Formula, Case, Functional, Average Bader charge per Si atom [e], Average Bader charge per Zr atom [e], Average Bader charge per O atom [e]
monoclinic (P21/c) ZrO2 with Si on 6.25% of the cation sites, "clamped to the polar phase's (001) plane at 0% biaxial strain, in its own lowest orientation, one quasi-random Zr30Si2O64 cell", r2SCAN+rVV10, 3.29, 2.69, -1.36